At the mBJ level, the rubidium silver phosphide Rb₂AgP (space group Cmcm) shows a computed electronic band gap of 1.97 eV.
According to LDA (VWN), intermetallic ZrTiMn₄ (space group F4̄3m) has a computed electronic band gap of 0.00 eV.
According to r2SCAN+SOC, AsTe (space group Fm-3m) has a computed electronic band gap of 0.00 eV.
According to r2SCAN, TaNbCo6 (space group P4/mmm) (1 + 1 superlattice) has a computed electronic band gap of 0.00 eV.
According to rVV10, USb₂O₆ (space group C2/m) has a computed electronic band gap of 1.34 eV.
According to PBEsol, intermetallic CrNi₄ (space group I4/m) has a computed electronic band gap of 0.00 eV.
According to r2SCAN, intermetallic HfAuGa (space group F4̄3m) has a computed electronic band gap of 0.71 eV.
At the r2SCAN level, Sc₃BiSbTe (space group P2/c) (superlattice with 2/2 periodicity) shows a computed electronic band gap of 0.00 eV.
According to HSE06+D3, an atomically thin sheet of VSe₂H (bilayer, parallel stacking, Se over V) has a computed electronic band gap of 1.85 eV.
According to HSE06+D3(BJ), an atomically thin sheet of Ta₂CSeTe has a computed electronic band gap of 0.00 eV.
According to PBEsol, intermetallic PtRhIn₄ (space group P4/mmm) (superlattice with 1/1 periodicity) has a computed electronic band gap of 0.00 eV.
At the vdW-DF3-opt2 level, CaLaCu₂Si₂Ge₂ (space group Amm2) (superlattice with 1/1 periodicity) shows a computed electronic band gap of 0.00 eV.
At the TASK level, Ga₂AlInPAs₃ (space group Pm) (superlattice with 3/3 periodicity) shows a computed electronic band gap of 1.49 eV.
At the HSE06 level, K₂Na₂PoTe (space group P4mm) (superlattice with 1/1 periodicity) shows a computed electronic band gap of 2.27 eV.
At the LDA level, intermetallic VMo₂ (space group P3̄m1) shows a computed electronic band gap of 0.00 eV.
According to HSE06, intermetallic Ba₂Cd (space group I4/mmm) has a computed electronic band gap of 0.00 eV.